{"compound": "AgCdIn₂", "space_group": "P4/mmm", "method": "r²SCAN", "formation energy [eV atom⁻¹]": 0.04}
{"compound": "GeBr2", "space_group": "R-3m", "method": "r²SCAN", "formation energy [eV atom⁻¹]": -0.55}
{"compound": "monoclinic MoO₂", "space_group": "P2₁/c", "method": "r²SCAN", "formation energy [eV atom⁻¹]": -2.12, "experimental value": "formation enthalpy -588.9 kJ/mol, or -2.035 eV/atom (298 K)"}
{"compound": "Sr₃LaTi₄N₈", "space_group": "Cmm2", "method": "r²SCAN", "formation energy [eV atom⁻¹]": -1.62}
{"compound": "Ba₃CeRuO₆", "space_group": "R3̄c", "method": "r²SCAN", "formation energy [eV atom⁻¹]": -2.73}
{"compound": "TiO₂", "space_group": "C2/m", "method": "PBEsol", "formation energy [eV atom⁻¹]": -3.08, "experimental value": "TiO2 (rutile, P42/mnm): formation enthalpy -945 kJ/mol (298 K)"}
{"compound": "InAl₃O₆", "space_group": "R3", "method": "r²SCAN", "formation energy [eV atom⁻¹]": -2.90}
{"compound": "Fe₇Ga₅Al₁₉", "space_group": "Pm", "method": "r²SCAN", "formation energy [eV atom⁻¹]": -0.17}
{"compound": "RuBe₄Al", "space_group": "F4̄3m", "method": "r2SCAN-L", "formation energy [eV atom⁻¹]": -0.40}
{"compound": "Sr₂La", "space_group": "P4/nmm", "method": "revTPSS", "formation energy [eV atom⁻¹]": 0.07}
{"compound": "Ni₄VO₄(PO₄)F₂", "space_group": "P2₁/c", "method": "r2SCAN+U", "formation energy [eV atom⁻¹]": -1.99}
{"compound": "LuZrBi2", "space_group": "R-3m", "method": "r²SCAN", "formation energy [eV atom⁻¹]": -0.60}
{"compound": "InGaO₂", "space_group": "Ima2", "method": "HSEsol", "formation energy [eV atom⁻¹]": -1.45}
{"compound": "LiLa3Ti2O9", "space_group": "P21/c", "method": "HSE06", "formation energy [eV atom⁻¹]": -3.37}
{"compound": "Na₂TaNbO₄", "space_group": "Pmma", "method": "r²SCAN", "formation energy [eV atom⁻¹]": -2.46}
{"compound": "CaYPd₆B", "space_group": "F4̄3m", "method": "r²SCAN", "formation energy [eV atom⁻¹]": -0.80}
{"compound": "AlSi₂C₂N", "space_group": "Pmn2₁", "method": "r²SCAN", "formation energy [eV atom⁻¹]": -0.70}
{"compound": "Ca2ScIn2GaO8", "space_group": "Cm", "method": "HSE06", "formation energy [eV atom⁻¹]": -2.38}
{"compound": "LaTaO₃(TeO₃)", "space_group": "Pna2₁", "method": "r²SCAN", "formation energy [eV atom⁻¹]": -2.70}
{"compound": "Pm₅Ni₂", "space_group": "C2/c", "method": "r²SCAN", "formation energy [eV atom⁻¹]": -0.20}
{"compound": "CsCuO₂", "space_group": "R3̄", "method": "r2SCAN+U", "formation energy [eV atom⁻¹]": -0.88}
{"compound": "Li₂TlBi", "space_group": "Fm3̄m", "method": "r²SCAN", "formation energy [eV atom⁻¹]": -0.42}
{"compound": "Mn₂Fe₃Al₃", "space_group": "C2/m", "method": "r²SCAN", "formation energy [eV atom⁻¹]": -0.20}
{"compound": "BiCuSe₂", "space_group": "Fd3̄m", "method": "r2SCAN+rVV10", "formation energy [eV atom⁻¹]": -0.23, "experimental value": "BiCuSe2 (phase not stated): formation enthalpy -105.9 kJ/mol (298 K, EMF)"}